According to PET-OMAD-S+D3(BJ) (machine-learned potential), AgH<sub>4</sub>WNTe<sub>4</sub> in I-4 (remark: without LO-TO splitting) has a highest phonon wavenumber at q = 0 (without LO–TO splitting) of 3190 1/cm.
At the r²SCAN level, C15 ZrMo2 in Fd-3m (remark: doubtful; without LO-TO splitting) shows a highest phonon wavenumber at q = 0 (without LO–TO splitting) of 324 1/cm.
At the GGA-PBEsol level, Mn2AlPt in P4/mmm (remark: not the ground state; without LO-TO splitting) shows a highest phonon wavenumber at q = 0 (without LO–TO splitting) of 329 1/cm.
At the SevenNet-0 (machine-learned potential) level, Sn<sub>2</sub>BiTeSe<sub>3</sub> in C2 (remark: without LO-TO splitting) shows a highest phonon wavenumber at q = 0 (without LO–TO splitting) of 143 1/cm.
According to PET-OMat-S (machine-learned potential), PdIn<sub>5</sub> in P4/mmm (remark: without LO-TO splitting) has a highest phonon wavenumber at q = 0 (without LO–TO splitting) of 145 1/cm.
According to PET-OMAD-S (machine-learned potential), Zr<sub>4</sub>VN<sub>5</sub> in R-3m (remark: without LO-TO splitting) has a highest phonon wavenumber at q = 0 (without LO–TO splitting) of 576 1/cm.
According to GGA-PBEsol, SrCu<sub>4</sub>Ge<sub>3</sub> in P4/mmm (remark: without LO-TO splitting) has a highest phonon wavenumber at q = 0 (without LO–TO splitting) of 227 1/cm.
At the SevenNet-0+D3(BJ) (machine-learned potential) level, Ti2PdS6 in P-1 (remark: without LO-TO splitting) shows a highest phonon wavenumber at q = 0 (without LO–TO splitting) of 522 1/cm.
According to EAM (force field), PtNi<sub>2</sub>CuCo<sub>4</sub> in P4mm (remark: without LO-TO splitting) has a highest phonon wavenumber at q = 0 (without LO–TO splitting) of 306 1/cm.
According to GGA-PBEsol, InAl<sub>2</sub>GaAs<sub>2</sub>Bi<sub>2</sub> in Cm (remark: without LO-TO splitting) has a highest phonon wavenumber at q = 0 (without LO–TO splitting) of 312 1/cm.
According to SevenNet-0 (machine-learned potential), In<sub>2</sub>Ga<sub>3</sub>As<sub>2</sub>Sb<sub>3</sub> in Imm2 (remark: without LO-TO splitting) has a highest phonon wavenumber at q = 0 (without LO–TO splitting) of 204 1/cm.
According to SevenNet-0 (machine-learned potential), RuYF<sub>6</sub> in R-3m (remark: without LO-TO splitting) has a highest phonon wavenumber at q = 0 (without LO–TO splitting) of 544 1/cm.
At the r²SCAN level, Ru<sub>2</sub>Ni in Cmcm (remark: without LO-TO splitting) shows a highest phonon wavenumber at q = 0 (without LO–TO splitting) of 243 1/cm.
According to MACE-MPA-0 (machine-learned potential), MgGeS<sub>3</sub> in C2/c (remark: without LO-TO splitting) has a highest phonon wavenumber at q = 0 (without LO–TO splitting) of 374 1/cm.
According to MACE-MPA-0 (machine-learned potential), SnGe<sub>3</sub>C in Imm2 (remark: without LO-TO splitting) has a highest phonon wavenumber at q = 0 (without LO–TO splitting) of 505 1/cm.
At the GGA-PBEsol level, YTiMoIr<sub>2</sub> in I-4m2 (remark: without LO-TO splitting) shows a highest phonon wavenumber at q = 0 (without LO–TO splitting) of 294 1/cm.